1. ordered Mg$_{0.5}$Hg$_{0.5}$Te in P3m1, no. 156: WC V/N 34.4 Å3/atom
2. In$_4$N$_2$PAs in P3m1, no. 156: PET-OMat-S (machine-learned potential) V/N 21.6 Å3/atom